Calculated properties

formula	space group	case	theory	remark	result
beta-MgAgSb	P4/nmm	+2.25% biaxial strain in the (100) plane	GGA-PBEsol	-	lowest optical phonon frequency at Γ (imaginary shown as negative) 33.13 cm⁻¹
K3HF2	Immm	-	r²SCAN	without LO-TO splitting	highest phonon wavenumber at q = 0 (without LO–TO splitting) 691 cm⁻¹
GaAlCaPo4	#23	-	PET-MAD-S 1.6+D3(BJ) (machine-learned potential)	-	lowest optical phonon frequency at Γ (imaginary shown as negative) 40.71 cm⁻¹
ZnFr4P2	#166	-	HSE	-	calculated lowest direct band-gap energy E_dir 1.249 eV